First-principles data

Y3Pd7Ge4 [C2/m, no. 12] by r2SCAN → C46 0.4 GPa
Ba2Ga5Ge3 [Ibam, no. 72] by r2SCAN → Ge 4s orbital occupancy per atom 1.4, mean energy of the filled germanium 4s states measured from the Fermi level -8.64 eV, Ge 4p orbital occupancy per atom 2.9, mean energy of the filled germanium 4p states measured from the Fermi level -3.33 eV
Y2IrGe2 [C2/m] by r2SCAN → unscreened plasma energy of the conduction electrons 2.91 eV, smallest principal value of unscreened ħω_p 2.40 eV, lowest plasmon frequency 16.26 eV, solar absorptance of an opaque sample 52 %, luminous transmittance of a 10 nm thick film 29 %, hyperbolic window width 0.00 eV
Co2PaReO8 [Cmmm] by r²SCAN+U → electron effective mass m* 2.10 m_e
SrVO3 [P-1] by r²SCAN+U → net magnetic moment μ 0.00 μB/atom
CrTe2I [C2/m, no. 12] by r²SCAN+rVV10 → E above hull 22 meV/atom, E_coh 2.94 eV per atom, mass density 5.76 g/cm^3, heat of formation with spin-orbit effects included -0.379 eV per atom
La6As2TeS3 [C2/m, no. 12] by r²SCAN+rVV10 → mean atomic volume 28.0 Å^3/atom
Y3Mg3CuAuZn [P-6, no. 174] by r2SCAN → Y 4d orbital occupancy per atom 2.4, mean energy of the filled yttrium 4d states measured from the Fermi level -1.64 eV, Cu 3d orbital occupancy per atom 9.8, mean energy of the filled copper 3d states measured from the Fermi level -3.09 eV, Au 5d orbital occupancy per atom 9.6, mean energy of the filled gold 5d states measured from the Fermi level -5.18 eV
TiW [P2_1/m, no. 11] by r2SCAN → volume-normalised absorption cross-section of a small spherical particle in water over 400–700 nm 14 μm²/μm³, volume-normalised absorption cross-section of a small spherical particle in water over 700–1350 nm 4.9 μm²/μm³
La2MgIr4Si3 [P-4m2] by r2SCAN → Bader partial charge averaged over La sites 1.60 e, Bader partial charge averaged over Mg sites 1.56 e, Bader partial charge averaged over Ir sites -1.70 e, Bader partial charge averaged over Si sites 0.67 e
Ba2PdPt4Ga3 [P-4m2, no. 115] by r2SCAN → maximum ρλ over the transport axes 51.4 ×10⁻¹⁶ Ω m²
Ba6IrPdAg2 [R3, no. 146] by r2SCAN → shear modulus μ 7.4 GPa, tensile modulus 20.0 GPa, Poisson's ratio σ 0.34, mass density 5.25 g/cm^3, K 21.3 GPa, A_U 0.41